Calculations on CaMnSe2O6 in Pc with r²SCAN+U yield a theoretical bandgap of 3.5 eV.
Calculations on SnAg2RaTe4 in Ama2 with HSE06 yield a theoretical bandgap of 1.4 eV.